DFT results

crystal; space group; system; functional; remark; result
Al(111) (clean surface); -; "surface Al atom (bonded to 9 Al, and to Co of the adsorbate; 0.2 Å above the adsorbate-free surface's top heavy atom; one of 3 alike) beside the adsorbed product of the step CoCp(CO)2 → Co(C5H5)(CO)* + CO*, θ = 0.91 nm⁻²"; r2SCAN on r2SCAN+rVV10 geometries; the product may have lower forms; "Bader charge of Al (ground state) 0.54 e; Bader charge of Al (with the core hole, counting its charge) -0.92 e; range of the initial-state Al 2p3/2 shifts over the like atoms (highest less lowest) 0.11 eV"
m-HfO2; -; vacancy–vacancy complex (V_O–V_O), O sites: CN = 4 to Hf, d_avg = 2.20 Å, and CN = 3 to Hf, d_avg = 2.08 Å, M = 1 μB (q = +1), 0 μB (q = 0); HSE06; "the host also self-traps holes; such values missed their lab check"; emission width at 0 K (hole capture at charge 0) 0.44 eV
interfacial Mg in the Ir(111)/Ti-TiN(111) coincidence interface (Ti-terminated TiN); -; solute coverage 1 atom per 1.02 nm², 16:13 coincidence cell, 13.9° rotation, TiN strained 0.8% and 0.8%; RPBE; "not checked against measurements; an idealized interface, with no sites tried inside the TiN"; segregation energy from a substitutional site in bulk Ir (negative if bound) (most stable site) -0.14 eV
SiC; P6_3mc; He_i at the 90° Si-core Shockley partial in the basal plane, 4H polytype, Burgers vector 1/3⟨1-100⟩, line along ⟨11-20⟩, glide plane (0001), core structure: glide set, with the single-period reconstruction, one defect per 12.3 Å of line; r2SCAN; "this method missed its lab check in Si; the clean core has a lower form, which was corrected for"; binding energy to the dislocation (positive if they attract, charge 0) 0.61 eV